First-principles data

Crystal; Space group; Method; Remark; ΔH_mix relative to Tl2AlF5 (I4mm) and Ag2AlF5 (I4mm) [meV/atom]
TlAg3Al2F10; Pmm2; vdW-DF3-opt1; doubtful: the cell and its end members may not have kept one structure; 5.122